## PdNi2Zn3 (P4/mmm), (110)-oriented surface, 5.9 Å film
r²SCAN results
work function: 4.59 eV